With r2SCAN, we obtain for the Nb (001) surface [Cccm] (thickness t = 21.6 Å) a work function of 4.57 eV. In experiments on Nb (bcc, Im-3m), the work function is 4.02 eV (single crystal, (001) face).
With r2SCAN+rVV10+SOC, we obtain for Tl₂Cu₂HfSe₄ [C2/m] (remark: doubtful) a m_e* of 0.35 m_e.
With PBEsol, we obtain for a neutral vacant niobium site (next to 1 Al, 12 Co and 3 Nb) in Nb₃Co₈Al [P3m1] (36-atom cell, μ_i = μ_i(pure element)) an E_f of 3.06 eV.
With PBEsol+DMFT, we obtain for a (0001) slab of MnPt₂Ni₉ (thickness ≈ 12 Å, indexed as {111} in the underlying cubic cell) a largest screened d-shell local moment in the paramagnetic phase of 3.769 μB and a largest instantaneous d-shell magnetic moment of 3.881 μB.
With HISS, we obtain for melilite-type Ba₂CuGe₂O₇ (remark: doubtful) a calculated largest gap near E_F of 4.815 eV.
With r2SCAN+D3(BJ), we obtain for an atomically thin sheet of LiCN₄H₂O [P1̄] (2-layer) an IP of 5.98 eV.
With r2SCAN, we obtain for cadmium incorporated on the gold sublattice (next to 7 Ag, 3 Au and 2 Sn) in Au₅Ag₅Sn₂ [C2/m] (substituted fraction x = 1/15) a substitution energy of -0.02 eV.
With r2SCAN, we obtain for K substituting for Cs in Cs2AgAuTe2 [P-6m2] (1 in 8) a unit cell dimension a of 4.790 Å, a lattice parameter c of 11.11 Å, a doped-site bond distance d_avg, averaged over the 12 nearest neighbours of 3.877 Å and a per-atom volume change ΔV/V_0 of -1.498 %.
With r2SCAN, we obtain for gold incorporated on the silver sublattice (13-fold site) in BaMg₂Ag₄Zn [R3̄m] (substituted fraction x = 1/16) a substitution energy of -0.73 eV.
With PBEsol, we obtain for Ag₂Cu₃ [P4/mmm] an enthalpy of formation of 0.06 eV atom⁻¹.
Calculations on tin incorporated on the indium sublattice (4-fold site) in ScIn₂S₄ [Imma] (substituted fraction x = 1/8) with PET-OMat-S (machine-learned potential) yield a substitution energy of 0.30 eV.
With PBEsol, we obtain for the Pb₄SnSSe₄ (110) surface [C2/m] (thickness t = 8.1 Å) a surface energy σ of 0.44 J m⁻².
With optB86b-vdW, we obtain for the (110) surface of Ba2SeTe [P4/mmm] (10.1 Å film) a calculated smallest direct gap of 1.796 eV.
Calculations on aluminum incorporated on the antimony sublattice in Sb₂Se₂Te [R3̄m] (substituted fraction x = 1/26) with r2SCAN+D3(BJ) yield a unit cell dimension a of 4.102 Å, a lattice parameter c of 29.72 Å, a doped-site bond distance d_avg, averaged over the 6 nearest neighbours of 2.727 Å and a per-atom volume change ΔV/V_0 of -0.272 %.
Calculations on bismuth incorporated on the copper sublattice in stannite Cu₂ZnSnS₄ (substituted fraction x = 1/10) with r2SCAN+D3(BJ)+SOC (remark: doubtful: it includes the strain energy of another functional's geometry) yield a substitution energy of 3.40 eV.
Calculations on In₄AlN₂As₃ [R3m] with r2SCAN yield a near-Fermi-level density of states (DOS, window half-width ≈ 0.2 eV) of 0.115 states/eV per atom.
Calculations on the BaPb₃ (0001) surface [R3̄m] (thickness t = 5.7 Å) with r2SCAN yield a work function of 2.62 eV.
Calculations on a sheet of V2MoS6 [C2/m] (1 layer) with HSE06+D3(BJ) yield a work function of 5.74 eV.
With MACE-MPA-0 (machine-learned potential), we obtain for ZrIr₆Al₅ [Cmmm] an enthalpy of formation of -0.91 eV atom⁻¹.
Calculations on the ScMnGe (001) surface [P4/nmm] (thickness t = 13.4 Å) with r2SCAN yield a near-Fermi-level density of states (DOS, window half-width ≈ 0.2 eV) of 0.423 states/eV per atom, a spin polarisation in the vicinity of the Fermi level of -15.30 % and a largest atomic spin magnetic moment of 2.494 μB.
With PBEsol, we obtain for BaSrAl₄O₈ [P1] an average volume per atom of 14.3 Å3/atom.
With MN15-L, we obtain for germanium incorporated on the carbon sublattice (site 4 of 8) in Ta₄MoSi₃C₈ [P3m1] (substituted fraction x = 1/24) a near-Fermi-level density of states (DOS, window half-width ≈ 0.4 eV) of 0.347 states/eV per atom.
With PET-OMat-S (machine-learned potential), we obtain for Sc₃RhNi₂Sn₃ [P6̄2m] a bulk elastic modulus of 112 GPa.
With HSE06, we obtain for a neutral Ti-on-Hf antisite in HfTiAl4 [F-43m] (48-atom cell, from the pure elements) (remark: doubtful: it includes the strain energy of another functional's geometry) an E_f of 0.39 eV.
With PBEsol, we obtain for the (010) surface of Pb6S2SeTe3 [C2/m] (13.2 Å film) a calculated smallest direct gap of 0.891 eV.
Calculations on mercury incorporated on the zinc sublattice in Mg₃Pt₃Zn₂ [P6₃/mcm] (substituted fraction x = 1/8) with GAM yield a near-Fermi-level density of states (DOS, window half-width ≈ 0.4 eV) of 0.375 states/eV per atom.
With HSE06, we obtain for the KSnF₃ (101̄1) surface [R3̄] (thickness t = 5.3 Å) a ⟨d_NN⟩ of 2.159 Å, a film thickness t from the outermost nuclear positions of 5.019 Å and a closest atom–atom distance of 2.049 Å.
With r2SCAN+D3(BJ), we obtain for LaAg3Al2 [P6/mmm] a near-Fermi-level density of states (DOS, window half-width ≈ 0.4 eV) of 0.526 states/eV per atom.
With PET-MAD-S 1.6 (machine-learned potential), we obtain for the Ca₃N₂ (100) surface [C2/m] (thickness t = 12.1 Å) a surface energy σ of 0.92 J m⁻².
Calculations on a neutral vacant tellurium site (next to 4 Mg) in Mg₂Cd₃Se₂Te₃ [Imm2] (30-atom cell, μ_i = μ_i(pure element)) with AM05 (remark: doubtful: it includes the strain energy of another functional's geometry) yield an E_f of 3.52 eV.
With SG4, we obtain for the (101) surface of Pd5Zn4Al [P4/mmm] (9.0 Å film) a near-Fermi-level density of states (DOS, window half-width ≈ 0.2 eV) of 0.434 states/eV per atom.
With HSE06+D3(BJ), we obtain for a neutral Pt-on-Se antisite (site 3 of 4) in Pt5S5Se4Te [P3m1] (45-atom cell, from the pure elements) (remark: doubtful: it includes the strain energy of another functional's geometry) an E_f of 1.15 eV.